crystal; symmetry; system; method; remark; result; experiment
orthorhombic LaInO3; Pnma; (001)-plane biaxial strain: +2%, cell clamped out of plane; GGA-PBE; -; "energy relative to the unstrained cell 9.862 meV/atom; mean in-plane stress, positive in tension 5.537 GPa"; -
CaNi2Ge2; I4/mmm; -; GGA-PBEsol; -; formation energy -0.59 eV/atom; -
GeSb2S4; R3m; -; rVV10; -; volume 24.3 Å³/atom; -
Sn4Si4C5Ge3; P3m1; +2.25% biaxial strain in the (10-10) plane, other dimensions held; rev-vdW-DF2; -; "mean distance to the nearest neighbour 2.116 Å; shortest distance from Ge to its first shell of neighbours 2.297 Å; longest distance from Ge to its first shell of neighbours 2.766 Å"; -
face-centered cubic Mg; -; -; RPBE; -; theoretical band gap 0.00 eV; Mg (hex, P63/mmc): band gap = 0 eV (a metal, no gap)
2H-SiC; -; -1% uniaxial strain parallel to [1-100]; HSE06@PBE; -; theoretical smallest direct gap 5.044 eV; unstrained SiC (3C, F-43m): smallest direct gap = 6.0 eV (298 K)
LaCuS2; P21/c; -1% uniaxial strain parallel to [010]; SevenNet-0 (machine-learned potential); -; "energy relative to the unstrained cell 0.513 meV/atom; uniaxial stress, positive in tension -0.793 GPa"; -
Hf2CoPt2Si4; Imm2; -; GGA-PBEsol; -; theoretical band gap 0.00 eV; -
AlN; P-6m2; -; r²SCAN; -; energy relative to the wurtzite structure 883.9 meV/atom; -
Cd2AsCl; P3m1; P = 4.5 GPa; GGA-PBEsol; without LO-TO splitting; highest zone-center phonon 228 cm-1; -
Cd2ZrTiO4S2; I4mm; -; GGA-PBE; -; electron effective mass 0.36 m_e; -
BaSe; Fm-3m; using the BaS cell parameters; PBE+SOC; -; "longitudinal speed of sound in a polycrystal 4.144 km/s; transverse speed of sound in a polycrystal 2.208 km/s; elastic Debye temperature 227.8 K"; -
MgTiCo6C2; P4/mmm; -; r²SCAN; -; "shear modulus (Hill average) 108.3 GPa; Young's modulus (Hill average) 281.7 GPa; elastic constant C11 437.5 GPa; elastic constant C12 135.9 GPa; elastic constant C13 144.2 GPa; elastic constant C33 402.4 GPa"; -
BiBr3; P6322; (0001)-plane biaxial strain: -4.5%; GLLB-SC; doubtful: the result may have an error that comes from the set-up or the analysis; electron effective mass 0.64 m_e; -
TaSe2; -; two-dimensional structure; PBEsol+SOC; -; work function 5.44 eV; -
Bi2Te; P-3m1; (0001)-plane biaxial strain: +1.5%; DFT-LDA; -; theoretical band gap 0.00 eV; -